initially clean buckled-dimer Si(100)-p(2×2) with 10.2 Cl atoms added per nm², one impact of a neutral 25 eV Ar atom, incident along the normal, on a line that passes 1.95 Å from Cl 1.1 Å below the top and 1.75 Å from Si 4.3 Å below the top, slab at 0 K, at the moment of the greatest force on the projectile; r2SCAN molecular dynamics (remark: one trajectory, not a mean); force felt by the impacting particle 13.2 eV/Å; internuclear distance between the projectile and the closest Si atom 1.84 angstrom; projectile position along the inward surface normal, with the highest host atom as zero 3.99 angstrom; projectile KE 4.83 eV
pristine Ru(0001), one impact of a neutral 5 eV F atom, incidence: normal, aim offset: 0.1 Å from the highest Ru, impact parameters: 0.10 Å (Ru, top) and 1.48 Å (Ru, 2.0 Å below top), slab: 0 K, frame: max. force on projectile; r2SCAN molecular dynamics (remark: one trajectory, not a mean); force felt by the impacting particle 45.0 eV/Å; internuclear distance between the projectile and the closest Ru atom 1.39 angstrom; projectile position along the inward surface normal, with the highest host atom as zero -1.37 angstrom
clean monoclinic HfO$_{2}$($\bar{1}$11) surface, one impact of a neutral 25 eV Ne atom, incident along the normal, aimed at a point 0.1 Å from the highest Hf atom, on a line that passes 1.69 Å from O at the top and 0.10 Å from Hf 0.9 Å below the top, slab at 0 K, at the moment of the greatest force on the projectile; r2SCAN molecular dynamics (remark: one trajectory, not a mean); force felt by the impacting particle 97.0 eV/Å; internuclear distance between the projectile and the closest Hf atom 1.31 angstrom; projectile position along the inward surface normal, with the highest host atom as zero -0.38 angstrom; projectile KE 0.24 eV
pristine W(110), one impact of a neutral 15 eV Ar atom, incident along the normal, on a line that passes 0.87 Å from W at the top and 0.84 Å from W 2.1 Å below the top, slab at 0 K, at the moment of the greatest force on the projectile; r2SCAN molecular dynamics (remark: one trajectory, not a mean); force felt by the impacting particle 35.3 eV/Å; internuclear distance between the projectile and the closest W atom 1.72 angstrom; projectile position along the inward surface normal, with the highest host atom as zero -1.41 angstrom; projectile KE 3.21 eV
rearranged form of amorphous SiO2 with F, one impact of a neutral 15 eV Ar atom, incident along the normal, aimed at a point 0.1 Å from the middle of the widest gap between the top atoms, on a line that passes 1.84 Å from F 0.5 Å below the top and 1.56 Å from O 1.2 Å below the top, slab at 0 K, at the moment of the greatest force on the projectile; r2SCAN molecular dynamics (remark: one trajectory, not a mean; a learned potential made the glass); force felt by the impacting particle 12.0 eV/Å; internuclear distance between the projectile and the closest O atom 1.92 angstrom; projectile position along the inward surface normal, with the highest host atom as zero 2.36 angstrom
monolayer MoS$_{2}$, one impact of a neutral 15 eV Ar atom, incident along the normal, aimed at a point 0.1 Å from the highest atom, which is S, on a line that passes 0.10 Å from S at the top and 1.73 Å from Mo 1.6 Å below the top, slab at 0 K, at the moment of the greatest force on the projectile; r2SCAN molecular dynamics (remark: one trajectory, not a mean); force felt by the impacting particle 17.3 eV/Å; internuclear distance between the projectile and the closest S atom 1.80 angstrom; projectile position along the inward surface normal, with the highest host atom as zero -1.56 angstrom; projectile KE 4.99 eV
pristine Cu(111), one impact of a neutral 25 eV Ar atom, incident along the normal, aimed at a point 0.1 Å from the middle of the widest gap between the top atoms, on a line that passes 1.36 Å from Cu at the top and 1.47 Å from Cu at the top, slab at 0 K, at the moment of the greatest force on the projectile; r2SCAN molecular dynamics (remark: one trajectory, not a mean); force felt by the impacting particle 24.1 eV/Å; internuclear distance between the projectile and the closest Cu atom 1.64 angstrom; projectile position along the inward surface normal, with the highest host atom as zero -0.76 angstrom; projectile KE 9.92 eV
pristine Pt(111), one impact of a neutral 6.8 eV Xe atom, incident angle 45° (0° = normal), undeflected path 0.88 Å from one Pt and 1.29 Å from a second, both in the topmost layer, sample at 0 K, frame with the highest force on the projectile; r2SCAN molecular dynamics (remark: one trajectory, not a mean); force felt by the impacting particle 12.9 eV/Å; internuclear distance between the projectile and the closest Pt atom 2.14 angstrom; projectile position along the inward surface normal, with the highest host atom as zero -1.86 angstrom; projectile KE 2.59 eV